## CHC adsorbed on Ir(100), 1.19 nm² cell
r2SCAN+rVV10//rev-vdW-DF2 results
mean formation energy per adsorbate (0.8 per nm², against CH4(g) and H2(g)): 1.77 eV
mean formation energy per adsorbate (3.4 per nm², against CH4(g) and H2(g)): 1.78 eV
mean formation energy per adsorbate (5.0 per nm², against CH4(g) and H2(g)): 1.91 eV
mean formation energy per adsorbate (6.7 per nm², against CH4(g) and H2(g)): 2.10 eV
mean formation energy per adsorbate (7.6 per nm², against CH4(g) and H2(g)): 2.38 eV
mean formation energy per adsorbate (8.4 per nm², against CH4(g) and H2(g)): 2.69 eV

## B-covered Rh(100) surface (atomic B adlayer), 1.16 nm² cell
RPBE//rev-vdW-DF2 results
remark: the surface itself rearranges; may be far too high, as forms that rebuild the surface were set aside
mean formation energy per adsorbate (23.2 per nm², against BH3(g) and H2(g)): -1.28 eV

## layer of adsorbed NH on aluminum-terminated Ni2Al3 (10-11), 1.21 nm² cell
r2SCAN+rVV10//rev-vdW-DF2 results
remark: not checked against measurements; the surface itself rearranges
mean formation energy per adsorbate (6.6 per nm², against NH3(g) and H2(g)): -1.21 eV
mean formation energy per adsorbate (8.3 per nm², against NH3(g) and H2(g)): -1.09 eV
mean formation energy per adsorbate (10.8 per nm², against NH3(g) and H2(g)): -1.05 eV
mean formation energy per adsorbate (12.4 per nm², against NH3(g) and H2(g)): -0.92 eV
mean formation energy per adsorbate (13.2 per nm², against NH3(g) and H2(g)): -0.80 eV

## an adlayer of atomic C on Al-terminated D023-ZrAl3(110), 1.47 nm² cell
optB88-vdW//rev-vdW-DF2 results
remark: not checked against measurements; the surface itself rearranges; at best metastable in rev-vdW-DF2; lies above a mixture of thinner and denser layers in rev-vdW-DF2; may be far too high, as forms that rebuild the surface were set aside
mean formation energy per adsorbate (8.2 per nm², against CH4(g) and H2(g)): 1.78 eV